Computed values

We ran DD-RSH-CAM on Ca1 S3 Sb1 (space group R-3) and found that its theoretical minimum direct band gap is 3.051 eV. When Fe2 Ta1 (space group Fd-3m) is calculated with BLYP, the mean density of states in a window of roughly ±0.2 eV centred on EF is 1.234 states/eV per atom, the DOS spin polarization near EF is -29.88 % and the largest local magnetic moment (spin contribution) is 1.577 μB. We ran SevenNet-l3i5 (machine-learned potential) on Cu1 Ga1 O5 Sc2 (space group P3m1) (remark: doubtful: it includes the strain energy of another functional's geometry) and found that its E_form is -2.3 eV atom⁻¹. We ran HSE12s on As2 Co2 Y1 (space group I4/mmm) and found that its theoretical Eg is 0.0 eV.